zinc-blende SiGe in F-43m, interstitial vanadium (V, which isn't a vacancy), an ordered alloy, charge 0, spin 1/2, about C3v symmetry, nucleus: Si with 4 Ge at 2.40 Å, 9.93 Å from the atom with the most spin, mean of 3 alike | PBEsol on HSE06 geometries (remark: the ground state is unsure) | Voronoi spin population of the atom 0.001 electrons
a-SiO2 surface, OH coverage 4.1 nm⁻², reaction O-H* + O-Mn(iPr-amd)* → (O)2Mn* + HiPr-amd (later ligand exchange; following O-H* + Mn(iPr-amd)2 → O-Mn(iPr-amd)* + HiPr-amd; the grafted Mn is bonded to one O and one OH of the surface; iPr-amd = N,N'-diisopropylacetamidinato), 1.45 nm² simulation cell | HSE06-D3(BJ)//r²SCAN+rVV10 (remark: r2SCAN+rVV10 missed its lab check on barriers; a second program differs on some of this step's energies; one patch of a glass that a learned potential made) | E_act 0.16 eV | activation energy of the reverse reaction starting from the adsorbed products 0.55 eV | effective energy barrier including the desorption step (largest climb from any state to any later state) 1.92 eV
reaction Rh(CH2CHCHCH2)(Cp)* → Rh(CH2CHCHCH)(Cp)* + H* on Rh(111) precovered with 12.7 H per nm², periodic surface cell of 1.57 square nanometres | r²SCAN+rVV10//rev-vdW-DF2 (remark: the same calculation in rev-vdW-DF2 missed its lab check on clean surfaces' barriers; the slab's lower magnetic state isn't used; it binds differently on the clean surface) | ΔΔE_TS (covered − clean, each vs. gas phase) 1.51 eV
gaseous GaFBr2, name: dibromofluorogallium | binary-encounter-Bethe (BEB) theory on G0W0 levels//ωB97X-D3(BJ) (remark: not checked against measurements) | 12 eV total electron ionisation (EI) cross-section 0.145 Å² | 15 eV total electron ionisation (EI) cross-section 1.69 Å² | 20 eV total electron ionisation (EI) cross-section 4.43 Å² | 30 eV total electron ionisation (EI) cross-section 7.92 Å² | 50 eV total electron ionisation (EI) cross-section 10.7 Å² | 70 eV total electron ionisation (EI) cross-section 11.3 Å²